Computed values

FeCo₂Rh (#119), on the lattice of FeIr2Rh by r2SCAN meta-GGA → total magnetic moment per atom 2.00 Bohr magnetons per atom